First-principles data

| Crystal | Space group | System | Functional | Result |
|---|---|---|---|---|
| yttrium hafnium nitride (Y2HfN3) | P-3m1, No. 164 | - | r2SCAN+SOC | density of states within about 0.2 eV of the Fermi level 0.177 states/eV per atom |
| strontium zinc silicide (SrZnSi) | P63/mmc, No. 194 | - | GGA-PBEsol | density of states within about 0.2 eV of the Fermi level 0.257 states/eV per atom |
| calcium platinum nitride (Ca2PtN2) | I4/mmm, No. 139 | - | GGA-PBEsol | density of states within about 0.2 eV of the Fermi level 0.756 states/eV per atom; shear modulus (Hill average) 52.38 GPa; Young's modulus (Hill average) 132.7 GPa; elastic constant C11 131.9 GPa; elastic constant C12 64.31 GPa; elastic constant C13 54.77 GPa |
| InGa3NAs3 | Pm, No. 6 | - | WC | density of states within about 0.2 eV of the Fermi level 0.052 states/eV per atom |
| vanadium molybdenum nitride (VMo3N4) | P-6m2, No. 187 | sheared by +3.6% between the [0001] and [1-100] axes | DFT-LDA | density of states within about 0.2 eV of the Fermi level 0.374 states/eV per atom |
| barium rhodium gallium arsenide (BaRh2GaAs) | I4mm, No. 107 | +0.5% (100) biaxial strain | GGA-PBEsol | density of states within about 0.2 eV of the Fermi level 0.300 states/eV per atom; energy relative to the unstrained cell 0.369 meV/atom; mean in-plane stress, positive in tension 0.589 GPa |
| Re5Ga | Cmmm | on the lattice of Mn5Ga | GGA-PBEsol | density of states within about 0.2 eV of the Fermi level 0.597 states/eV per atom |
| Ti4BN3 | Pm-3m, No. 221 | constrained to the Hf4BN3 lattice | GGA-PBEsol | density of states within about 0.2 eV of the Fermi level 0.460 states/eV per atom |
| Ca-La-Ir compound CaLa2Ir | R3m, No. 160 | at 2 GPa | r2SCAN+SOC | density of states within about 0.2 eV of the Fermi level 1.034 states/eV per atom; mean Fermi velocity 3.033 10⁵ m/s |
| Cd-Hf-Zn compound CdHfZn | I4mm, No. 107 | - | HSE06 hybrid DFT | density of states within about 0.2 eV of the Fermi level 0.467 states/eV per atom; mean Fermi velocity 5.826 10⁵ m/s; shear modulus (Hill average) 45.39 GPa; Young's modulus (Hill average) 116.1 GPa; elastic constant C11 131.9 GPa; elastic constant C12 72.51 GPa |
| tantalum tungsten nitride (Ta4WN5) | P-6m2, No. 187 | - | r2SCAN+SOC | density of states within about 0.2 eV of the Fermi level 0.218 states/eV per atom |
| Ta-Ir-Ni compound TaIrNi | Imm2, No. 44 | - | optB86b-vdW | density of states within about 0.2 eV of the Fermi level 0.568 states/eV per atom; mean Fermi velocity 3.327 10⁵ m/s |
| AgYSn2 | P4/mmm | - | DFT-LDA | density of states within about 0.2 eV of the Fermi level 0.424 states/eV per atom |
| Au-In-Sn compound Au2InSn | I-4m2, No. 119 | constrained to the Au2PdSn lattice | HSE06 hybrid DFT | density of states within about 0.2 eV of the Fermi level 0.295 states/eV per atom; mean Fermi velocity 12.08 10⁵ m/s |
| zirconium titanium tin antimonide (Zr2Ti2SnSb) | I4mm, No. 107 | constrained to the Zr2Ti2BiSb lattice | GGA-PBEsol | density of states within about 0.2 eV of the Fermi level 0.849 states/eV per atom |
| Au3In | Pm-3m | on the lattice of Pd3In | DFT-LDA | density of states within about 0.2 eV of the Fermi level 0.279 states/eV per atom; mean Fermi velocity 12.36 10⁵ m/s |